- GeZrTi2O8 (space group I-4m2), on the lattice of HfZrTi2O8: DFT (PBE) mean distance to the nearest neighbour 1.866 Å, mean distance from the Ge site to its 8 nearest neighbours 2.249 Å
- Ga3AlP2Sb2 (space group Pmm2), on the lattice of Ga3AlAs2Sb2: DFT (PBEsol) mean distance to the nearest neighbour 2.512 Å, mean distance from the P site to its 4 nearest neighbours 2.470 Å
- Al3PAs2 (space group P3m1), +4.5% shear strain between [11-20] and [0001]: DFT (PBE) mean distance to the nearest neighbour 2.423 Å, shortest distance from Al to its first shell of neighbours 2.388 Å, longest distance from Al to its first shell of neighbours 2.481 Å
- lead vanadium nitride (Pb3VN3) (space group Cmcm, #63), with the lattice vectors of Ca3VN3: DFT (PBEsol) mean distance to the nearest neighbour 2.036 Å, mean distance from the Pb site to its 5 nearest neighbours 2.603 Å
- Ta2O5 (space group Pmmn): r2SCAN meta-GGA (remark: doubtful) mean distance to the nearest neighbour 1.902 Å
- InAl5 intermetallic (space group P2/m, #10), uniaxial strain ∥ [001]: +2.4%, transverse dimensions constant: DFT (PBE) mean distance to the nearest neighbour 2.884 Å, shortest distance from In to its first shell of neighbours 2.968 Å, longest distance from In to its first shell of neighbours 3.123 Å
- Ti2Ta2Ru5Al intermetallic (space group Amm2, #38), uniaxial strain ∥ [001]: +2%, transverse dimensions constant: r2SCAN meta-GGA mean distance to the nearest neighbour 2.662 Å, shortest distance from Ru to its first shell of neighbours 2.646 Å, longest distance from Ru to its first shell of neighbours 3.146 Å
- indium gallium antimonide (In2GaSb3) (space group Imm2, #44), with the lattice vectors of In2AlSb3: DFT (PBEsol) mean distance to the nearest neighbour 2.711 Å, mean distance from the Ga site to its 4 nearest neighbours 2.671 Å
- CaPtCdSn intermetallic (space group Amm2, #38), under biaxial strain of +3% in the (010) plane, other dimensions fixed: DFT (PBEsol) mean distance to the nearest neighbour 2.844 Å, shortest distance from Sn to its first shell of neighbours 2.744 Å, longest distance from Sn to its first shell of neighbours 3.572 Å
- Ga5AsSb4 (space group R3m, #160), under biaxial strain of +2% in the (10-10) plane, other dimensions fixed: DFT (PBEsol) mean distance to the nearest neighbour 2.610 Å, shortest distance from As to its first shell of neighbours 2.491 Å, longest distance from As to its first shell of neighbours 2.604 Å
- TaNO (space group C2/m, #12), applied [001]–[010] shear of +0.75%: DFT (PBE) mean distance to the nearest neighbour 1.957 Å, shortest distance from N to its first shell of neighbours 1.921 Å, longest distance from N to its first shell of neighbours 2.224 Å
- thallium scandium zirconium oxide (TlScZr2O6) (space group Amm2, #38), with the lattice vectors of TlAlZr2O6: DFT (PBEsol) mean distance to the nearest neighbour 2.006 Å, mean distance from the Sc site to its 5 nearest neighbours 2.033 Å
- copper indium gallium oxide (Cu2InGaO4) (space group P-3m1, #164), uniaxial strain ∥ [0001]: +1.5%, transverse dimensions constant: DFT (PBEsol) mean distance to the nearest neighbour 1.918 Å, shortest distance from O to its first shell of neighbours 1.854 Å, longest distance from O to its first shell of neighbours 2.057 Å
- cesium nickel cadmium oxide (Cs6NiCdO2) (space group P-6m2, #187), under biaxial strain of -1.5% in the (10-10) plane, other dimensions fixed: DFT (PBE) mean distance to the nearest neighbour 3.101 Å, shortest distance from Cs to its first shell of neighbours 2.827 Å, longest distance from Cs to its first shell of neighbours 2.859 Å
- GeSb2SeTe3, sheet, -0.5% uniaxial strain along a shortest lattice vector: DFT (PBEsol) mean distance to the nearest neighbour 2.909 Å, height between the outermost atoms 10.65 Å, shortest distance from Te to its first shell of neighbours 2.777 Å, longest distance from Te to its first shell of neighbours 3.173 Å, transverse strain in the plane 0.105 %
- aluminum thallium sulfide (AlTlS2) (space group P6_3/mmc, #194), with the lattice vectors of ScTlS2: r2SCAN meta-GGA mean distance to the nearest neighbour 2.722 Å, mean distance from the Al site to its 6 nearest neighbours 2.528 Å